DFT results

Compound & Space group & System & Theory & Remark & Result \\
\hline
ZrScIr3In2 & Pm & - & HISS & - & density of states within about 0.4 eV of the Fermi level 0.470 states/eV per atom \\
K2AuBi & Cmcm & Ge substituting for Bi, 1 in 8 & PBEsol & - & substitution energy 0.98 eV \\
DyFe4Cu3O12 & Im-3 & point defect Re(Fe), 1 in 8 & SCAN+rVV10 & - & density of states within about 0.4 eV of the Fermi level 0.391 states/eV per atom; spin polarisation near the Fermi level -22.01 %; largest spin moment on one atom 4.896 μB \\
Sn2S3Se & C2/m & - & rev-vdW-DF2 & - & volume 24.0 Å³ per atom \\
PdSeS & P3m1 & sheet, 5 layers & r²SCAN+D3(BJ) & - & mean distance to the nearest neighbour 2.443 Å; height between the outermost atoms 21.97 Å; mean spacing of the layers 4.854 Å \\
NbMo4Pt2Cu & P-4m2 & point defect Pd(Cu), 1 in 4 & r²SCAN+rVV10 & doubtful: it includes the strain energy of another functional's geometry & substitution energy -0.39 eV \\
Pd5NiGeSi2 & Amm2 & - & MACE-MPA-0 (machine-learned potential) & - & volume 14.3 Å³ per atom \\
Ta3V3Rh2 & R32 & - & r2SCAN & - & density of states within about 0.2 eV of the Fermi level 0.652 states/eV per atom \\
CuInCrS4 & Imma & Fe substituting for Cu, 1 in 4 & HSE06 & - & density of states within about 0.4 eV of the Fermi level 0.136 states/eV per atom; spin polarisation near the Fermi level 83.39 %; net spin moment of the cell 15 μB; largest spin moment on one atom 3.891 μB \\
Nb2Ru7Al5 & P2/m & neutral point defect Va(Ru) (site 1 of 4), 28-atom cell & r2SCAN & - & mean outward shift of the defect site's first shell of neighbours -0.005 Å; largest shift of a host atom 0.060 Å \\
stannite-type Cu2CdGeTe4 & - & point defect Bi(Te), 1 in 16 & optB86b-vdW & - & computed gap between filled and empty levels 0.000 eV \\
Hf2ZrTiSe8 & P2/m & - & rVV10 & - & volume 25.1 Å³ per atom \\
Hf2ZrTiTe8 & - & neutral point defect Va(Hf) in a sheet, 36-atom cell & r2SCAN & - & work function 5.43 eV \\
TiMoAl4 & I-4m2 & neutral point defect Va(Al) (next to 8 Al and 4 Mo), 48-atom cell & HISS & - & density of states within about 0.4 eV of the Fermi level 0.390 states/eV per atom \\
(100)-oriented Co3AlSi5 surface & C2/c & 11.4 Å film & HSE06 & - & density of states within about 0.2 eV of the Fermi level 0.288 states/eV per atom \\
ScSbSe & - & (110) film, about 11 Å thick (on the ordered crystal's own axes) & PBEsol & - & density of states within about 0.2 eV of the Fermi level 0.446 states/eV per atom \\